First-principles data

rev-vdW-DF2 gives the reaction Cu(hfac)(cod)* → Cu(CF3C(O)CC(CF3)O)(cod)* + H* on Al/Cu-terminated θ-CuAl2(101) (cod: 1,5-cyclooctadiene, hfac: hexafluoroacetylacetonate) (remark: this method missed its lab check; the surface itself rearranges; the barrier may be too low, as DFT didn't follow the whole path; a much lower path may exist; it probably has a faster way to split) a transition-state energy relative to the adsorbed reactant of 1.94 eV and an ETS − E(gas-phase reactant) of -0.48 eV.

r2SCAN+rVV10//rev-vdW-DF2 predicts that CH3OH* → CH3O* + H* on EtCp-precovered Ir(111) (1.9 EtCp/nm²) (1.61 nm² of surface per periodic cell) (remark: the same calculation in rev-vdW-DF2 missed its lab check on clean surfaces' barriers) has a transition-state energy relative to the adsorbed reactant of 0.59 eV and a reverse Ea relative to isolated adsorbed products of 0.52 eV.

r2SCAN+rVV10//rev-vdW-DF2 gives the elementary step H2O* ⟶ OH* + H* on a Ru(10-15) surface precovered with trimethylenemethane, C(CH2)3, at 2.2 nm⁻² (1.35 nm² cell, tmm: trimethylenemethane) (remark: the same calculation in rev-vdW-DF2 missed its lab check on clean surfaces' barriers; the layer rearranges into a lower form than its reference; the layer has a lower arrangement that the search missed; counts from the reactant's rearranged layer; the search may have missed a lower arrangement of the layer) a transition-state energy relative to the adsorbed reactant of 0.69 eV.

RPBE//rev-vdW-DF2 gives the elementary step *Al(CH3CH(CH2)CH3) → *Al + *CH3CH(CH2)CH3 on the Al termination of NiAl(100) (remark: the barrier may be too low, as DFT didn't follow the whole path) a transition-state energy relative to the adsorbed reactant of 1.11 eV.

RPBE//rev-vdW-DF2 gives the reaction SiI3CH2CHCH2* → CH2CHCH2* + SiI3* on Ni/Si-terminated NiSi(010) (axes b < a < c) (remark: only an estimate, as no saddle converged) a transition-state energy relative to the adsorbed reactant of 0.91 eV and an ETS − E(gas-phase reactant) of 0.37 eV.

optB88-vdW//rev-vdW-DF2 predicts that the reaction NiO(tmeda)* → Ni(tmeda)* + O* on Ni(111) (tmeda: tetramethylethylenediamine) (remark: the same calculation in rev-vdW-DF2 missed its lab check; the saddle has no imaginary mode on a rigid slab) has a transition-state energy relative to the adsorbed reactant of 0.05 eV.

rev-vdW-DF2 predicts that the elementary step CH3CHCH2N(CH3)CH3* + * → CH3CHCH2* + N(CH3)2* on Al-terminated Ni2Al3(10-11) (remark: this method missed its lab check) has a transition-state energy relative to the adsorbed reactant of 1.19 eV.

RPBE//rev-vdW-DF2 gives the reaction MoH(Cp)* → Mo(Cp)* + H* on Mo/Si-terminated tetragonal MoSi2(110) a transition-state energy relative to the adsorbed reactant of 0.62 eV.

rev-vdW-DF2 gives the surface reaction Si2Cl6* → SiCl2SiCl3* + Cl* on silicon-terminated CoSi2(111) precovered with 1.3 iPr-amd/nm² (1.49 nm² cell, iPr-amd: N,N'-diisopropylacetamidinate) (remark: this method missed its lab check on clean surfaces' barriers) a transition-state energy relative to the adsorbed reactant of 0.61 eV and an ETS − E(gas-phase reactant) of 0.09 eV.

RPBE//rev-vdW-DF2 predicts that the reaction N2H4* → 2 NH2* on Rh(111) precovered with 1.3 hfac per nm² (1.57 nm² cell, hfac: hexafluoroacetylacetonate) has a transition-state energy relative to the adsorbed reactant of 0.60 eV and a reverse Ea relative to isolated adsorbed products of 1.55 eV.

RPBE//rev-vdW-DF2 predicts that the reaction ZrI* → Zr* + I* on Al-terminated D023-ZrAl3(110) has a transition-state energy relative to the adsorbed reactant of 1.00 eV.

rev-vdW-DF2 predicts that the dissociation of adsorbed Mo(N(CH3)2)4 into adsorbed Mo(N(CH3)2)3 and adsorbed N(CH3)2 on Mo(110) carrying 11.4 Si atoms per nm² (1.75 nm² of surface per periodic cell) (remark: this method missed its lab check on clean surfaces' barriers; includes a transfer of charge that depends on the cell, and is probably overstated; the surface itself rearranges; DFT didn't follow the whole path) has a transition-state energy relative to the adsorbed reactant of 0.30 eV.